We ran r2SCAN-D4//ωB97X-D3(BJ) on the gas-phase dissociative ionization e⁻ + HfEtCl → HfCl⁺ + C2H5 + 2 e⁻ (remark: not checked against measurements; the spin-orbit correction may lower a closed shell slightly too much) and found that its 0 K thermochemical threshold energy is 9.72 eV.
We ran B2GP-PLYP-D3(BJ)//ωB97X-D3(BJ) on the gas-phase dissociative ionization e⁻ + GaHEt2 → GaHEt + C2H5⁺ + 2 e⁻ (remark: not checked against measurements) and found that its 0 K thermochemical threshold energy is 11.04 eV.
When the gas-phase ion-pair formation e⁻ + SnH2(iPr) → SnH2⁻ + iPr⁺ + e⁻ is calculated with PBE0-D3(BJ)//ωB97X-D3(BJ) (remark: not checked against measurements), the 0 K thermochemical threshold energy is 7.53 eV.
When the gas-phase ion-pair formation e⁻ + ZrCp(NMe2) → ZrCp⁺ + NMe2⁻ + e⁻ is calculated with B2GP-PLYP-D3(BJ)//ωB97X-D3(BJ) (remark: not checked against measurements), the 0 K thermochemical threshold energy is 8.88 eV.
We ran PBE0-D3(BJ)//ωB97X-D3(BJ) on the fragmentation of an isolated RuF₃(NH₂) molecule into RuF₃⁻ and NH₂ upon electron attachment (remark: not checked against measurements; a ground state's spin is unsure) and found that its 0 K thermochemical threshold energy is -0.30 eV.
We ran r2SCAN-D4//ωB97X-D3(BJ) on the gas-phase EI fragmentation pathway CF$_{2}$Cl$_{2}$ + e⁻ → CFCl$_{2}$ + F⁺ + 2e⁻ and found that its 0 K thermochemical threshold energy is 22.27 eV.
When the gas-phase EI fragmentation pathway PbOCl + e⁻ → PbO + Cl⁺ + 2e⁻ is calculated with CCSD(T)//ωB97X-D3(BJ) (remark: not checked against measurements), the 0 K thermochemical threshold energy is 14.54 eV.
We ran B2GP-PLYP-D3(BJ)//ωB97X-D3(BJ) on the gas-phase dissociative electron attachment e⁻ + tBu-amd → CH3C(N)NC(CH3)3 + tBu⁻ (parent molecule: the neutral radical of the N,N'-di-tert-butylacetamidinato ligand) (remark: not checked against measurements) and found that its 0 K thermochemical threshold energy is 2.93 eV.